Computed values

platinum nickel germanide PtNi₂Ge₄ (R-3m, rhombohedral), (0001) surface, 16.9 Å thick | r2SCAN-L | vacuum work function: 4.13 eV
scandium zirconium nitride Sc₂ZrN₃ (P-3m1, trigonal), (10-10) surface, 11.0 Å thick | optB88-vdW | vacuum work function: 3.53 eV
La-Ag-Al compound La₃Ag₂Al₄, (001) thin film, around 8 Å in thickness, indices relative to the ordered structure's axes, outermost Al exchanged for Zn | HSE12s | vacuum work function: 3.03 eV
Ta-Zn compound Ta₈Zn, (110) thin film, ~14 Å thick, outermost Ta replaced by Nb | LDA | vacuum work function: 4.87 eV
Y3Cu2 (Cmmm), (100) surface, 4.4 Å film | MS0 | vacuum work function: 2.96 eV
Y-Zr-Bi compound YZrBi (I4/mmm, tetragonal), (1 0 0) surface, 4.3 Å thick | HSE06 | vacuum work function: 3.61 eV
Ru4Rh3 (P63/m), (0001) surface, 4.3 Å film | PBEsol | vacuum work function: 5.17 eV
Ba2AuCu (R3m), (11-20) surface, 6.8 Å film | PBEsol | vacuum work function: 2.67 eV
Mg-Ti-Au compound MgTiAu₄, (010) thin film, film thickness ca. 9 Å, Miller indices {001} in the underlying tetragonal lattice, Cu substitution at the outermost Au positions | WC | vacuum work function: 4.23 eV
titanium palladium antimonide Ti₅PdSb₂ (I4/mcm, tetragonal), (1 0 1) surface, 11.5 Å thick | r2SCAN | vacuum work function: 3.89 eV
magnesium nickel phosphide MgNi₄P₂ (R-3m, rhombohedral), (11-20) surface, 3.8 Å thick | SOGGA | vacuum work function: 4.41 eV
Ca-La-Y-Ag compound CaLaYAg (P4mm, tetragonal), (1 1 0) surface, 10.2 Å thick | r2SCAN | vacuum work function: 2.92 eV